1. monoclinic hafnia (P2₁/c), Zr substituting for Hf neighboring interstitial N, charge 0, spin 1/2, about C1 symmetry, nucleus: Hf with 7 O at 2.07 to 2.29 Å and 1 N at 2.21 Å, 2.21 Å from the atom with the most spin: DD-PBE0 on HSE06 geometries (remark: this charge is never the stable one) net spin on the atom (in its Voronoi cell) -0.008 electrons
2. 4H-silicon carbide, Al substituting for Si neighboring Sc substituting for Si, 4H polytype, charge -1, spin 1/2, on the hexagonal site of Si and the quasi-cubic site of Si, about Cs symmetry, nucleus: Si with 4 C at 1.87 to 1.89 Å, 4.5 Å from the atom with the most spin, mean of 2 alike: r²SCAN on HSE06 geometries net spin on the atom (in its Voronoi cell) 0.009 electrons